compound & symmetry & case & functional & result \\
\hline
Sr$_{2}$TcO$_{4}$ & I4/mmm & 600 K & r2SCAN & median mean free path (MFP) of heat-conducting phonons 7.1 nm; median v$_{g}$ (heat carriers) 3.4 km/s; thermal-conductivity-weighted median phonon lifetime 1.9 ps \\
RhSF & P3m1 & 300 K & r2SCAN+rVV10 & intragrain lattice thermal conductivity along a for a grain size of 100 nm 30 W/m-K; lattice contribution to the thermal conductivity along b within one grain of size 100 nm 30 W/m-K; lattice thermal conductivity along the c axis within a single 100 nm grain 1.6 W/m-K \\